DFT results

Compound	Space group	Case	Theory	Remark	Result
NaLiHgTe2	I-4m2	-	LC-ωPBE	-	calculated minimum direct band gap 5.354 eV
tetragonal Al1 Au1 Se2	I-42d, tetragonal	-	hybrid DFT (HSE06)	-	calculated minimum direct band gap 1.101 eV; directionally averaged hole effective mass (harmonic mean) 0.309 m_0
hexagonal B1 Cl3	P6_3/m, hexagonal	8 GPa	HSE06+D3	-	calculated minimum direct band gap 5.544 eV; shear modulus (VRH average) 19.84 GPa; Hill-averaged Young's modulus 51.69 GPa; elastic tensor component C11 87.07 GPa; elastic tensor component C12 26.87 GPa; elastic tensor component C13 25.57 GPa
orthorhombic ordered Cs2AuAs0.5P0.5	Amm2, orthorhombic	-	M06	-	calculated minimum direct band gap 2.141 eV
tetragonal O1 S1 Sb1	I4/mmm, tetragonal	-	hybrid DFT (HSE06)	doubtful	calculated minimum direct band gap 1.470 eV
SrLa2SnO6	R3	-	QSGW	-	calculated minimum direct band gap 6.680 eV
orthorhombic I2 O1 Te1	Pmmn, orthorhombic	-	HSEsol	-	calculated minimum direct band gap 1.940 eV
monoclinic Al1 In2 N4 Y1	C2/m, monoclinic	-	DFT (r2SCAN)	-	calculated minimum direct band gap 1.862 eV